quartz-type germanium(IV) oxide, vacancy-phosphorus pair (VO–PGe)
functional: r2SCAN meta-GGA
remark: P_Ge–v_O(+3) has rearranged away from the named sites; P_Ge–v_O(+3) may not be converged
charge-state transition level (3+/1+) referenced to the VBM: 1.65 eV

Ag2GeSeS2 (Cmc21), (100) surface, ending in Ag over S
functional: r2SCAN meta-GGA
surface relaxation Δz of the outer Ag atoms (relative to the slab center, outward positive): -0.65 Å

Ba3ZnPtO6 (R-3c), oxygen-site vacancy (VO)
functional: DD-RSH-CAM
remark: further charges may be stable
charge-state transition level (2+/1+) referenced to the VBM: 1.16 eV
charge-state transition level (2+/1+) under the CBM: 4.38 eV
charge-state transition level (1+/0) referenced to the VBM: 2.18 eV
charge-state transition level (1+/0) under the CBM: 3.35 eV

marcasite lithium superoxide(001) surface, outermost layer a half-occupied layer of LiO2, subsurface LiO2, from the bulk band edges
functional: r2SCAN meta-GGA
VBM depth below vacuum: 4.74 eV

monoclinic ZrO2 (P21/c), N on O's site next to Ti on Zr's site
functional: HSE06 hybrid DFT
remark: N_O–Ti_Zr(+7) may not be converged; shallow levels aren't counted
maximum stable defect charge q: 7 e

Cs3Y(PO4)2 (P2_1), fluorine-on-oxygen substitution (FO), 2a site (0.43, 0.32, 0.99), most favorable growth conditions for the defect
functional: r²SCAN with HSE06 band edges
energy of defect formation with the Fermi level at the gap centre: 0.52 eV

ordered Ga0.5Al0.5Sb (P-4m2), migration of the aluminum vacancy, ion charge: 3, path: the easiest
functional: r²SCAN+rVV10 on a learned potential's paths
migration energy ΔEm: 1.71 eV

beta-Ga2O3 (C2/m), Ca on Ga's site next to Li on Ga's site
functional: HSE06 hybrid DFT
remark: the host may rearrange around Ca_Ga–Li_Ga(+1)
charge-state transition level (1+/0) referenced to the VBM: 0.79 eV
charge-state transition level (1+/0) under the CBM: 3.39 eV

Ca3Mg2Cu2Sb4(10-11) surface (P-3m1), outermost layer Cu, subsurface Sb, Ca, Mg and Sb, from the bulk band edges
functional: r²SCAN+rVV10
VBM depth below vacuum: 3.47 eV

Mn2NbSe6 (C2/m), neutral Se vacancy, site 4i at 0.14 0 0.52, Se-rich
functional: r²SCAN+rVV10
formation energy before relaxation: 1.33 eV
change in total magnetic moment: 1.8 μB

ZnInAlO4 (Cmcm), In on Zn's site, in the growth that favours it most
functional: r²SCAN with HSE06 band edges
energy of defect formation with the Fermi level at the gap centre: -0.45 eV

VCoB3 (Cmcm), (010) surface, ending in Co over B
functional: r2SCAN meta-GGA
E_vac − EF: 5.08 eV

beta-trisilicon tetranitride, oxygen-oxygen pair (O_{i}–O_{N})
functional: PBE0
charge-state transition level (0/1-) referenced to the VBM: 1.68 eV
charge-state transition level (1-/3-) referenced to the VBM: 5.94 eV

A15 V3As (Pm-3n), neutral arsenic-site vacancy (v_{As}), μ_As at the As-rich limit
functional: r2SCAN meta-GGA
remark: ends as V on As's site beside a vacancy of V
formation energy before relaxation: 5.93 eV
change in total magnetic moment: 0.0 μB

CaC2-type ytterbium dicarbide(110) surface, outermost layer YbC2, subsurface YbC2
functional: r2SCAN meta-GGA
surface energy σ: 0.68 J/m²

wurtzite-stannite Cu2HgSiSe4, copper-site vacancy (VCu)
functional: DD-RSH-CAM
charge-state transition level (0/1-) referenced to the VBM: 0.04 eV
charge-state transition level (0/1-) under the CBM: 1.41 eV